{"compound": "RbKS", "space_group": "Pnma", "method": "r²SCAN", "mean atomic volume [Å³/atom]": 32.5}
{"compound": "potassium actinium sulfide (KAcS2)", "space_group": "#166", "method": "r2SCAN+rVV10", "indirect exciton binding energy including ionic screening [eV]": 0.1640, "binding energy of the lowest excitonic state corrected for screening by lattice polarisation [eV]": 0.1640, "phonon-screened radius of the lowest exciton [Å]": 6.1, "relative lowering of the ground-state exciton binding energy by lattice polarization [%]": 46, "ħω_ph at 90% of cumulative ionic screening [meV]": 34}